## (100)-oriented Si₀.₅Ge₀.₅ in the 2×1 dimer reconstruction with one chemisorbed H at every dimer atom, O atom (in C9H21O3Ti; bonded to C and Ti; one of 3 alike) of the adsorbed product of the step Si-H* + Ti(OiPr)4 → Si-Ti(OiPr)3* + iPrOH, coverage 0.82 per nm²
PBEsol ΔSCF on r2SCAN+rVV10 geometries results
remark: its lab check passed, but had no case like this; one random arrangement of the alloy; the product may have lower forms
O 1s core-level binding energy (CLBE, from the surface's pre-adsorption vacuum level, aligned to one measured peak): 536.19 eV

## 2H-MoSe₂, substitutional Ba on the Mo site (Ba(Mo))
DD-RSH-CAM results
remark: not converged with the cell's size; a charge may not be stable
(1+/0) thermodynamic transition level above the valence band edge: 0.10 eV
(1+/0) thermodynamic transition level below the conduction band edge: 1.29 eV
(0/1−) thermodynamic transition level above the valence band edge: 0.28 eV
(0/1−) thermodynamic transition level below the conduction band edge: 1.10 eV